DFT results

PET-OMat-S (machine-learned potential) predicts that RuIn$_3$ (space group P4$_2$/mnm) ((110) in-plane biaxial strain of +2.4%) has an energy relative to the unstrained structure of 12.11 meV per atom and an average in-plane stress (σ$_{xx}$ + σ$_{yy}$)/2 (tensile > 0) of 3.396 GPa. CHGNet 0.3.0 (machine-learned potential) predicts that RbY$_2$InS$_4$ (space group P$\bar{6}$m2) ((11$\bar{2}$0) in-plane biaxial strain of +2%) has an energy relative to the unstrained structure of 1.368 meV per atom and an average in-plane stress (σ$_{xx}$ + σ$_{yy}$)/2 (tensile > 0) of 0.751 GPa. r²SCAN gives Ag$_2$CdSiSe$_3$Te (space group Cm) ((100) biaxial strain, ε$_∥$ = +3%, ε$_⊥$ = 0) an energy relative to the unstrained structure of 15.33 meV per atom and an average in-plane stress (σ$_{xx}$ + σ$_{yy}$)/2 (tensile > 0) of 2.863 GPa. LDA predicts that Sc$_2$InAlN$_4$ (space group Cmmm) ((100) biaxial strain, ε$_∥$ = -3%, ε$_⊥$ = 0) has an energy relative to the unstrained structure of 34.96 meV per atom and an average in-plane stress (σ$_{xx}$ + σ$_{yy}$)/2 (tensile > 0) of -18.80 GPa. GGA-PBEsol predicts that wurtzite aluminum nitride ((11$\bar{2}$0) in-plane biaxial strain of -2.4%) has an energy relative to the unstrained structure of 14.71 meV per atom and an average in-plane stress (σ$_{xx}$ + σ$_{yy}$)/2 (tensile > 0) of -9.212 GPa. r²SCAN gives ScInAl$_2$N$_4$ (space group R3m) ((0001) in-plane biaxial strain of +1%) an energy relative to the unstrained structure of 3.284 meV per atom and an average in-plane stress (σ$_{xx}$ + σ$_{yy}$)/2 (tensile > 0) of 5.396 GPa. SevenNet-l3i5 (machine-learned potential) predicts that titanium arsenide (space group P6$_3$/mmc) (uniaxial strain ∥ [11$\bar{2}$0]: +4.5%) has an energy relative to the unstrained structure of 8.634 meV per atom and a uniaxial stress (tension positive) of 3.598 GPa. r²SCAN predicts that AlB2P2As (space group I-4m2) (+1% biaxial strain in the (001) plane) has an energy relative to the unstrained structure of 2.271 meV per atom and an average in-plane stress (σ$_{xx}$ + σ$_{yy}$)/2 (tensile > 0) of 2.438 GPa. r²SCAN predicts that MgCd$_2$Zn$_2$O$_5$ (space group R3m) ((10$\bar{1}$0) in-plane biaxial strain of +1%) has an energy relative to the unstrained structure of 1.389 meV per atom and an average in-plane stress (σ$_{xx}$ + σ$_{yy}$)/2 (tensile > 0) of 1.665 GPa. bond-order (force field) gives wurtzite cadmium telluride (space group P6$_3$mc) (uniaxial strain ∥ [0001]: +1%) an energy relative to the unstrained structure of 0.533 meV per atom and a uniaxial stress (tension positive) of 0.504 GPa. GGA-PBEsol predicts that Sc$_2$GaN$_3$ (space group I4/mmm) ((001) in-plane biaxial strain of -1%) has an energy relative to the unstrained structure of 2.909 meV per atom and an average in-plane stress (σ$_{xx}$ + σ$_{yy}$)/2 (tensile > 0) of -4.190 GPa. rVV10 gives bismuthinite (Bi2S3) (space group Pnma) (+3.6% shear strain between [010] and [100]) an energy relative to the unstrained structure of 0.581 meV per atom and a shear stress σ$_s$ of 0.199 GPa.